Compound & Symmetry & measured & Method & Formation enthalpy [eV per atom] \\
\hline
Be$_{2}$GeSe$_{4}$ & I-4, no. 82 & - & r2SCAN+rVV10 & -0.6 \\
CsCuBr2 & P4/nmm & - & r2SCAN+rVV10 & -1.2 \\
SrIrN & P4/mmm, no. 123 & - & r2SCAN+rVV10 & -0.7 \\
scandium oxychloride & R-3m, no. 166 & ScOCl (Pmmn): formation enthalpy -957.3 kJ/mol (298 K) & DFT (r2SCAN) & -3.3 \\
Ni$_{3}$In$_{2}$Ga & P6/mmm, no. 191 & - & r2SCAN+rVV10 & -0.2 \\
hafnium silicate & I4$_{1}$/amd, no. 141 & formation enthalpy -2050.6 kJ/mol, or -3.5422 eV/atom (hafnon (zircon structure), 298 K, drop solution calorimetry) & hybrid DFT (HSE06) & -3.3 \\
langasite-type CTGS & - & - & DFT (r2SCAN) & -2.9 \\
C11b niobium disilicide & - & NbSi2 (hexagonal, P6222): formation enthalpy -138.1 kJ/mol (298 K) & r2SCAN+rVV10 & -0.4 \\
AgCa$_{2}$YS$_{4}$ & I4/mmm, no. 139 & - & hybrid DFT (HSE06) & -1.9 \\
RbCuS & Cmcm, no. 63 & - & r2SCAN+rVV10 & -0.8 \\
Li$_{2}$MgSnTe$_{4}$ & Pc, no. 7 & - & r2SCAN+rVV10 & -0.8 \\
La₂OsI₂ & R3̄m, rhombohedral & - & rev-vdW-DF2 & -0.8 \\
VMoO$_{5}$(OH) & P1, no. 1 & - & DFT (r2SCAN) & -2.0 \\
Ni3Sn-type La$_{3}$Al & P6$_{3}$/mmc, no. 194 & - & DFT (r2SCAN) & -0.3 \\
ZnGaBiTe & R3m & - & r2SCAN+rVV10 & -0.2 \\
Mg$_{2}$Pd & I4/mmm, no. 139 & - & r2SCAN+rVV10 & -0.5 \\
Ti7C & R3m & - & DFT-PBEsol & -0.2 \\
Pd3Cu2Ge4 & P63/mmc & - & DFT (r2SCAN) & -0.1 \\
GePoO$_{4}$ & I4$_{1}$/a, no. 88 & - & DFT (r2SCAN) & -1.4 \\
Na$_{2}$HfSe$_{3}$ & C2/m, no. 12 & - & r2SCAN+rVV10 & -1.5 \\
barium perchlorate & Fddd, no. 70 & Ba(ClO4)2 (hexagonal): formation enthalpy -789 kJ/mol & DFT (r2SCAN) & -0.7 \\
CsBa$_{3}$Ge$_{4}$ & Pmm2, no. 25 & - & DFT (r2SCAN) & -0.5 \\
In3GaN4 & I-42m & - & DFT (r2SCAN) & -0.2 \\
Na$_{2}$VO$_{2}$N & C2/c, no. 15 & - & r2SCAN+rVV10 & -1.9 \\